{"compound": "amorphous InGaZnO4 (cooled at 270 K/ps)", "system": "In atom (neighbours O at 2.04, 2.05, 2.06 and 2.11 Å; nearest metal Zn at 3.11 Å; 4.25 Å from the defect) at an O vacancy (charge +1; the missing O was bonded to 2 In and 1 Ga; nearest metals Ga at 1.3 Å, In at 2.3 Å, In at 3.0 Å, Zn at 3.1 Å and Zn at 3.6 Å)", "method": "r2SCAN", "remark": "a learned potential made the glass; it may ionize in a larger cell; this form is never the stable one in HSE06", "l = 0 component of the spin population in the atom's PAW augmentation sphere [electrons]": 0.005, "p-orbital spin population in the atom's PAW sphere [electrons]": 0.001, "spin-up minus spin-down d occupation in the atom's PAW sphere [electrons]": 0.000}